Pb3S2Se in Immm, ε_[100] = -0.75%, uniaxial; optB88-vdW; volume 28.5 Å³ per atom
NiCu7 in C2/m, -1.2% biaxial strain in the (001) plane; PET-OMat-S (machine-learned potential); energy relative to the unstrained cell 3.213 meV/atom; mean in-plane stress, positive in tension -3.765 GPa